{"compound": "Cs₂CdSnTe₄", "space_group": "I4̄2m", "system": "neutral Vac_Te, Te-rich", "method": "r2SCAN+rVV10", "E_f [eV]": 1.42}